When L12 Ni3Si (under uniaxial strain of +2% in the [110] direction, other dimensions fixed) is calculated with HSE06, the density of states N(E) averaged over approximately EF ± 0.2 eV is 0.344 states/eV per atom, the mean Fermi speed is 1.926 10⁵ m/s, the strain energy per atom is 4.782 meV/atom and the longitudinal stress in uniaxial tension (+) or compression (−) is 7.189 GPa.
When YPdSi2 in R-3m is calculated with HSE06 (remark: doubtful: it includes the strain energy of another functional's geometry), the heat of formation is -0.87 eV atom⁻¹.
When TaB2 in I4_1/amd is calculated with LAK, the heat of formation is -0.62 eV atom⁻¹. In experiments on TaB2 (hexagonal, P6/mmm), the formation enthalpy is -209.2 kJ/mol (298 K).
When WFe2ScN in P4/mmm is calculated with HSE06, the density of states N(E) averaged over approximately EF ± 0.4 eV is 0.359 states/eV per atom, the spin polarization near EF is -9.57 % and the maximum local spin moment is 2.828 μ_B.
We ran PBEsol on BeCdGeS3O in P1 (biaxial ε∥ = +2%, (010) plane) and found that its static εr is 10.0.
We ran HSE06 on Hf2Ti2O in P4/mmm (uniaxial strain ε = -1% along [110]) and found that its softest optical mode frequency at q = 0 (negative if unstable) is 128.9 cm^-1.
When SnCd2Zn3Te6 in P3m1 is calculated with GLLB-SC, the calculated VBM–CBM gap is 1.28 eV.
We ran EAM (force field) on Pt8NiPd in P4/m (remark: without LO-TO splitting) and found that its highest Γ-point phonon frequency is 192 cm^-1.